Simulation summary

- the reaction CH2C(CH)O* → CH2C(C)O* + H* on Ru(10-11): rev-vdW-DF2 (remark: not checked against measurements) reaction energy for separately adsorbed reactants and products -0.49 eV
- amorphous Ta₂O₅ with 4.7 OH per 100 Å² of surface, reaction O-H* + hexyne → O-(hexyne·H)* (hexyne = 3-hexyne), 1.27 nm² cell: ωB97M-V//r2SCAN+rVV10 (remark: not checked against measurements; one patch of a glass that a learned potential made; the slab has a lower form) energy of the adsorbed products relative to the separated reactants, with surface annealing -1.68 eV
- dissociation step *MoO(C₂H₄)Cl₃ → *MoOCl₃ + *C₂H₄ on the (110) facet of Mo: r2SCAN+rVV10//rev-vdW-DF2 (remark: this method puts whole depositions too far uphill) reaction energy for separately adsorbed reactants and products -0.97 eV
- reaction Mo(N(CH3)2)2* → Mo(CH3NCH2)(N(CH3)2)* + H* on Si-terminated hexagonal MoSi2(10-11): RPBE//rev-vdW-DF2 (remark: this method puts whole depositions too far uphill) reaction energy for separately adsorbed reactants and products -0.12 eV
- amorphous SiO₂ network averaging 1/6 OH group per Si atom (model stoichiometry Si₃₆O₇₅H₆), reaction Si-OH + HF → Si-F + H2O of one molecule with one Si-OH bond, at one 1.62 Å bond picked for a low transition state, with the attacked Si bonded to 4 O, and the leaving O to 1 H and 1 Si at an angle of 118° to the bond: rev-vdW-DF2 on r2SCAN+rVV10 geometries (remark: the same calculation in r2SCAN+rVV10 missed its lab check on reaction energies; the glass is a bond-switching model) overall reaction energy from the separated molecule and glass to the reacted glass and gaseous by-product (negative if exothermic) -0.26 eV
- Si₀.₅Ge₀.₅(100)-(2×1):Cl (1 Cl per dimer atom), reaction Cl* + Si2H6 → H* + SiH2(SiH3)Cl, 1.22 nm² cell: HSE06-D3(BJ)//r2SCAN+rVV10 (remark: not checked against measurements; one random arrangement of the alloy) reaction energy from the separated reactants to the adsorbed products -0.27 eV, energy of the separated products relative to the separated reactants 0.03 eV, desorption energy of the gaseous by-product 0.30 eV
- reaction Ti(CH3CH(CH3)O)2(NH3)* → Ti(CH3CH(CH3)O)2(NH2)* + H* on N/Ti-terminated TiN(100): r2SCAN+rVV10//rev-vdW-DF2 (remark: this method puts whole depositions too far uphill) reaction energy for separately adsorbed reactants and products -0.56 eV
- the reaction Ta(CH3)2* → Ta(CH3)* + CH3* on Al-terminated Al3Ta(110): r2SCAN+rVV10//rev-vdW-DF2 (remark: this method puts whole depositions too far uphill) reaction energy for separately adsorbed reactants and products 0.65 eV
- Cu₂O(100) with bridging OH at an areal density of 5.6/nm², standing in for copper's native oxide, reaction Hf(MeCp)2Me(OMe) → Hf(MeCp)2(OMe)* + Me* (Hf(MeCp)2Me(OMe) = methoxo(methyl)bis(methylcyclopentadienyl)hafnium), 1.43 nm² cell: optB88-vdW//r2SCAN+rVV10 (remark: not checked against measurements) reaction energy from the separated reactants to the adsorbed products -1.50 eV
- hydroxylated wurtzite ZnO(0001) surface with a bridging OH density of 5.6 nm⁻², reaction O-H* + Sn(OMe)4 → O-Sn(OMe)3* + MeOH (first ligand exchange), 1.08 nm² cell: r2SCAN+rVV10 (remark: not checked against measurements; the polar slab has an unscreened field) overall reaction energy, from separated reactants to separated products -1.97 eV, E_rxn at the most stable site found (separated products vs. separated reactants) -2.14 eV, energy of reaction from isolated reactants to adsorbed products, before any product desorbs -2.71 eV, desorption energy of the gaseous product 0.74 eV
- dried amorphous SiO2, with strained, exposed Si and 1.4 free OH per nm², reaction PH2(tBu) → PH(tBu)* + H* (opening one of the surface's Si-O bonds; PH2(tBu) = (tert-butyl)phosphine), 1.45 nm² cell: optB88-vdW//r2SCAN+rVV10 (remark: not checked against measurements; one patch of a glass that a learned potential made; the slab has a lower form) reaction energy from the separated reactants to the adsorbed products -0.86 eV
- non-crystalline Si₃N₄ with 4.3 surface NH₂ and 4.3 surface NH per square nanometer, reaction [C2H3O2]* + Ru(cymene)(chd) → [C2H3O2]Ru(cymene)* + chd (Ru(cymene)(chd) = (1,3-cyclohexadiene)(p-cymene)ruthenium) at a full inhibitor layer of acetic acid (bound by AcOH + NH2* → C2H3O2* + NH3; 4.3 per nm²), 1.16 nm² cell: rev-vdW-DF2//r2SCAN+rVV10 (remark: not checked against measurements; its edge-sharing tetrahedra may be unusually reactive; one patch of a glass that a learned potential made; the slab has a lower form) energy of the separated products relative to the separated reactants 2.20 eV
- reaction Mo((CH3)3CN)(NH3)* → Mo((CH3)3CN)(NH2)* + H* on Mo/N-terminated β-Mo2N(001): r2SCAN+rVV10//rev-vdW-DF2 (remark: this method puts whole depositions too far uphill; the program warned about an electronic state) reaction energy for separately adsorbed reactants and products -1.50 eV
- bare copper(111), reaction Hf(NEtMe)4 → Hf(NEtMe)3* + NEtMe* (Hf(NEtMe)4 = tetrakis(ethylmethylamido)hafnium), 1.48 nm² cell: rev-vdW-DF2//r2SCAN+rVV10 (remark: not checked against measurements) energy of the adsorbed products relative to the separated reactants, with surface annealing -1.49 eV
- bare W(110), reaction C6H6N* + H2 → aniline + H* at a full inhibitor layer of aniline (bound by aniline → C6H6N* + ½ H2; 2.0 per nm²), 1.48 nm² cell: RPBE//r2SCAN+rVV10 (remark: r2SCAN+rVV10 missed its lab check on layers' densities and losses) reaction energy from the separated reactants to the adsorbed products -0.68 eV, energy of the separated products relative to the separated reactants -0.15 eV, reaction energy between isolated reactants and isolated products, surface annealed -0.23 eV, desorption energy of the gaseous by-product 0.53 eV
- SiI₃CH₂CHCH₂* dissociation to CH₂CHCH₂* + SiI₃* on CoSi₂(111)-Si: r2SCAN+rVV10//rev-vdW-DF2 (remark: not checked against measurements) reaction energy for separately adsorbed reactants and products -1.05 eV
- amorphous Al2O3 with 7.2 OH per nm², reaction C4H10O3P* + H* → C4H10 + HO3P* at a full inhibitor layer of butylphosphonic acid (bound by BuPO3H2 + OH* → PC4H10O3* + H2O; 5.4 per nm²), 1.11 nm² cell: r2SCAN+rVV10 (remark: this method missed its lab check on layers' densities and losses; one patch of a glass that a learned potential made; other bonds change too; the slab has a lower form) reaction energy before product desorption -1.23 eV, ΔE_r (gaseous product desorbed) -1.01 eV, desorption energy of the gaseous by-product 0.22 eV
- the reaction RuO* → Ru* + O* on Ru/Si-terminated CsCl-type RuSi(110): rev-vdW-DF2 (remark: this method puts whole depositions too far uphill) reaction energy for separately adsorbed reactants and products -0.24 eV
- Co(0001)-mediated cleavage SiHN(C(CH₃)(NCH(CH₃)₂))(CH(CH₃)₂)_ads → iPr-amd_ads + SiH_ads, iPr-amd: N,N'-diisopropylacetamidinate: optB88-vdW//rev-vdW-DF2 (remark: not checked against measurements) reaction energy for separately adsorbed reactants and products -0.07 eV
- clean Si(001)-2x1 with its in-plane lattice constant changed by −3.0%, reaction Sb (adatom) + Si (top layer) → Sb (top layer) + Si (adatom) (an adatom's exchange into the top layer), 2.22 nm² cell: RPBE//r2SCAN+rVV10 (remark: not checked against measurements) energy of the products relative to the reactants -0.13 eV
- the reaction CH3CHCH* → CH3CCH* + H* on N-terminated ε-TaN(10-11): rev-vdW-DF2 (remark: not checked against measurements) reaction energy for separately adsorbed reactants and products -0.83 eV
- surface reaction H₂* + Cl* → HCl* + H* on the Si-terminated tetragonal WSi₂(112) surface: optB88-vdW//rev-vdW-DF2 (remark: not checked against measurements) reaction energy for separately adsorbed reactants and products 0.79 eV
- RhF₆(ad) + H(ad) → RhF₅(ad) + HF(ad) on RhSi(011) (MnP prototype, Si termination, b < a < c): RPBE//rev-vdW-DF2 (remark: this method puts whole depositions too far uphill) reaction energy for separately adsorbed reactants and products -0.89 eV
- the reaction Al(CH3CH(CH2)CH3)2(N(CH3)2)* → Al(CH3CH(CH2)CH3)2* + N(CH3)2* on Al-terminated γ-TiAl(110): rev-vdW-DF2 (remark: this method puts whole depositions too far uphill) reaction energy for separately adsorbed reactants and products 0.02 eV
- reaction Ni(dmap)* → Ni(CH3N(CH3)CH2C(CH3)O)* + H* on Ni/Si-terminated NiSi(111), dmap: 1-dimethylamino-2-propoxide: rev-vdW-DF2 (remark: this method puts whole depositions too far uphill) reaction energy for separately adsorbed reactants and products 0.36 eV
- *Al(N(CH₃)₂)2(Me-amd) → *Al(N(CH₃)₂)2 + *Me-amd over IrAl(110) (Al/Ir-terminated), Me-amd: N,N'-dimethylacetamidinate: r2SCAN+rVV10//rev-vdW-DF2 (remark: this method puts whole depositions too far uphill) reaction energy for separately adsorbed reactants and products -0.45 eV
- clean Si(001)-2x1 with its in-plane lattice constant changed by −1.5%, reaction In (adatom) + Si (top layer) → In (top layer) + Si (adatom) (an adatom's exchange into the top layer), 2.29 nm² cell: rev-vdW-DF2//r2SCAN+rVV10 (remark: not checked against measurements) energy of the products relative to the reactants 1.02 eV
- the reaction SiClI2* → SiClI* + I* on Si-terminated Mo3Si(110): RPBE//rev-vdW-DF2 (remark: not checked against measurements) reaction energy for separately adsorbed reactants and products 0.02 eV
- bond scission of adsorbed AlCl₂ that gives AlCl* and Cl* on rhodium (211): r2SCAN+rVV10//rev-vdW-DF2 (remark: this method puts whole depositions too far uphill; the slab's lower magnetic state isn't used) reaction energy for separately adsorbed reactants and products -0.34 eV
- IrH(PF₃)₂(ads) → Ir(PF₃)₂(ads) + H(ads) on Si-terminated IrSi(011) (axes b < a < c): optB88-vdW//rev-vdW-DF2 (remark: this method puts whole depositions too far uphill) reaction energy for separately adsorbed reactants and products -0.13 eV
- reaction SiH3SiH* → SiH3* + SiH* on Si/Ti-terminated C54-TiSi2(131) (axes a < b < c): rev-vdW-DF2 (remark: not checked against measurements; an adsorbate has partly split) reaction energy for separately adsorbed reactants and products -0.61 eV
- Nb(110) with 7.3 F/nm² on the terrace, etch step *NbF3 + *F → NbF4(g) (the Nb is an adatom, and takes F from the terrace), 1.23 nm² cell: rev-vdW-DF2//r2SCAN+rVV10 (remark: not checked against measurements) energy of reaction to the adsorbed products, desorption energy not included -0.06 eV, reaction energy to the adsorbed product in its most stable configuration found -0.35 eV